Simulation summary

At the RPBE ΔSCF on r²SCAN+rVV10 geometries level, a surface Ti atom (bonded to 8 Si, and to Cl of the adsorbate; level with the adsorbate-free surface's top heavy atom; one of 2 alike) beside reacted SiMe2Cl2 (split into C2H6ClSi (on Si and Ti) and Cl (on Ti)) on pristine (001) facet of C54-type TiSi2 (adsorbed at a surface density of 0.64 × 10¹⁴ per cm²) (remark: its lab check passed, but had no case like this; the thin slab distorts; the surface is metastable, as it has a lower form; its calibration, in a metal, may not carry over; other products may be lower) shows a core-level Ti 2p3/2 binding energy (from the Fermi level, calibrated to one measured line) of 453.97 eV.